Task: estimate the TASK result for AlCsSi (P-6m2) (remark: doubtful).
Answer: hole mass (harmonic mean over directions) 0.537 m_e

Task: estimate the r²SCAN result for GeO8Si3 (P2).
Answer: volume 8.0 Å³/atom